First-principles data

compound, symmetry, theory, remark, formation energy [eV/atom]
LaAlTa₂O₈, Imm2, r2SCAN, -, -3.22
Ge₃As₄, P-43m, r2SCAN, -, -0.01
Zn₂InGa₃O₈, R-3m, r²SCAN+D3(BJ)-ATM, -, -1.95
AgScGeS₄, I-4, AM05, -, -0.71
BaPtAl₆, P4/mmm, PET-OMAD-S (machine-learned potential), -, -0.45
YLuAl₆, P-6m2, r2SCAN, -, -0.45
KRbRuS2Cl4, I-4m2, r²SCAN+D3(BJ), -, -1.13
CuIn, P6/mmm, HSE06, -, -0.07
Ru5NiAl6, P4/mmm, HSE06, doubtful: it includes the strain energy of another functional's geometry, -0.83
WPdSi2, P4/mmm, r2SCAN, -, -0.07
Ti₃RuAg₄, P4/mmm, AM05, doubtful: it includes the strain energy of another functional's geometry, -0.10
NbRh2Pt, P4/mmm, LAK, -, -0.63
BaAgCl₆, R-3m, PBEsol, -, -1.08
Cs₂MnCl₅Br, I4mm, MACE-MPA-0 (machine-learned potential), -, -1.56
Sr2AsCl, R-3m, PET-OMat-S (machine-learned potential), -, -1.75
WRu2Ge, P4/mmm, PBEsol, -, -0.13